{"compound": "[Zr(C3H2O4)(OH)(H2O)4]+ in aqueous media", "system": "distorted pentagonal bipyramidal, singlet, ligand bound by 2 carboxyl O; ligand, in any protonation state: malonate", "method": "B3LYP-D4/C-PCM with no outer waters", "largest harmonic wavenumber [cm-1]": 3860}
{"compound": "[Ge(C3H4O3)(OH)3]⁻(aq)", "system": "trigonal bipyramidal, singlet, ligand bound by 1 alcohol O and 1 carboxyl O; ligand, in any protonation state: L-lactate", "method": "B3LYP-D4/C-PCM with no outer waters", "largest harmonic wavenumber [cm-1]": 3805}
{"compound": "dication [CrBr(H2O)5]²⁺ in water", "system": "S = 3/2 state in an octahedral environment", "method": "B3LYP-D4/C-PCM with no outer waters", "largest harmonic wavenumber [cm-1]": 3790}